1. BaLaN$_{5}$Ti$_{2}$ [P4/mmm, no. 123]: WC average DOS within approximately ±0.4 eV of the Fermi level 0.499 states/eV per atom
2. Bi$_{3}$CuTi$_{2}$ [P$\bar{4}$m2, no. 115], neutral Cu$_\text{Bi}$ (8-fold site), supercell size: 24 atoms: DFT (LDA) average DOS within approximately ±0.4 eV of the Fermi level 0.873 states/eV per atom
3. Au$_{2}$GaLa$_{2}$ [P4/mbm, no. 127], Y$_\text{La}$, site fraction 1/12: DFT-r2SCAN average DOS within approximately ±0.4 eV of the Fermi level 0.660 states/eV per atom
4. Zr3NiAuCuAl3 [P3], neutral Al vacancy, 27-atom cell: DFT-r2SCAN average DOS within approximately ±0.4 eV of the Fermi level 0.570 states/eV per atom
5. FeSi$_{2}$ [P4/mmm, no. 123]: DFT-HSE06 average DOS within approximately ±0.4 eV of the Fermi level 0.272 states/eV per atom
6. As$_{3}$InRh$_{4}$Sr$_{2}$ [C222, no. 21], Pt$_\text{Rh}$ (site 2 of 3), site fraction 1/12: DFT-HSE06 average DOS within approximately ±0.4 eV of the Fermi level 0.434 states/eV per atom
7. CGe$_{7}$ [P$\bar{4}$3m, no. 215]: DFT-PBEsol average DOS within approximately ±0.4 eV of the Fermi level 0.121 states/eV per atom
8. rock-salt GaTe [Fm-3m]: MS-B86bl average DOS within approximately ±0.4 eV of the Fermi level 0.379 states/eV per atom
9. C$_{3}$N$_{3}$Nb$_{2}$W$_{4}$ [P3m1, no. 156], Ta$_\text{Nb}$ (next to 6 C), doped with 16.7% tantalum: DFT-r2SCAN average DOS within approximately ±0.4 eV of the Fermi level 0.247 states/eV per atom
10. Ag$_{2}$AsS$_{3}$ [Cm, no. 8], Cl$_\text{S}$ (next to 2 Ag and 2 As), site fraction 1/15: DFT-HSE06 (remark: doubtful: the cell isn't fully relaxed) average DOS within approximately ±0.4 eV of the Fermi level 0.000 states/eV per atom
11. AlNi$_{9}$Ta$_{2}$ [P4/mmm, no. 123], neutral Al$_\text{Ni}$ (site 4 of 4), supercell size: 48 atoms: DFT-r2SCAN average DOS within approximately ±0.4 eV of the Fermi level 0.778 states/eV per atom
12. AgCl$_{6}$Cs$_{2}$Pb [I4/m, no. 87], neutral Va$_\text{Pb}$, supercell size: 40 atoms: r2SCAN+rVV10 (remark: doubtful: the average over energy may be far from the value at the Fermi level itself, and can even change the other way) average DOS within approximately ±0.4 eV of the Fermi level 0.176 states/eV per atom
13. Al$_{2}$FeNi [P4/mmm, no. 123], Cu$_\text{Ni}$, site fraction 1/8: vdW-DF3-opt1 average DOS within approximately ±0.4 eV of the Fermi level 0.591 states/eV per atom
14. O$_{6}$Pt$_{2}$RhZn [Cmmm, no. 65], Pd$_\text{Pt}$, site fraction 1/6: vdW-DF-cx average DOS within approximately ±0.4 eV of the Fermi level 0.320 states/eV per atom, spin polarization P close to the Fermi level -9.55 %
15. Ge$_{3}$InPd$_{4}$Y$_{2}$ [C222, no. 21], La$_\text{Y}$, site fraction 1/6: DFT-HSE06 average DOS within approximately ±0.4 eV of the Fermi level 0.422 states/eV per atom
16. D024 Pt$_{3}$Ti, Au$_\text{Pt}$ (site 1 of 2), site fraction 1/24: DFT-r2SCAN average DOS within approximately ±0.4 eV of the Fermi level 0.526 states/eV per atom
17. CaAuZnGa2 [Imm2]: DFT-HSE06 average DOS within approximately ±0.4 eV of the Fermi level 0.319 states/eV per atom
18. Al$_{5}$W [P6$_{3}$22, no. 182]: DFT-HSE06 average DOS within approximately ±0.4 eV of the Fermi level 0.149 states/eV per atom
19. CuPt-type AgPd: rev-vdW-DF2 average DOS within approximately ±0.4 eV of the Fermi level 0.495 states/eV per atom
20. Ta2Nb4As3P3 [Cm], Si substituting for P (next to 5 Nb and 1 Ta), 1 in 9: DFT-r2SCAN average DOS within approximately ±0.4 eV of the Fermi level 0.273 states/eV per atom
21. LaPRhRuSi [C2, no. 5]: DFT-r2SCAN average DOS within approximately ±0.4 eV of the Fermi level 0.416 states/eV per atom, mixing enthalpy with respect to I4mm LaRu$_{2}$SiP and I4mm LaRh$_{2}$SiP -2.547 meV atom⁻¹
22. Ti10CuSb5 [C2], W substituting for Ti (6-fold site), 1 in 20: BEEF-vdW average DOS within approximately ±0.4 eV of the Fermi level 0.956 states/eV per atom
23. CCoLa$_{2}$Mg [P4/mmm, no. 123], Fe$_\text{Co}$, site fraction 1/6: rev-vdW-DF2 average DOS within approximately ±0.4 eV of the Fermi level 0.699 states/eV per atom
24. As$_{3}$S$_{2}$Sc$_{6}$Se [C2/m, no. 12], neutral Va$_\text{Sc}$ (next to 3 As, 2 S and 1 Se), supercell size: 36 atoms: MGGAC average DOS within approximately ±0.4 eV of the Fermi level 0.306 states/eV per atom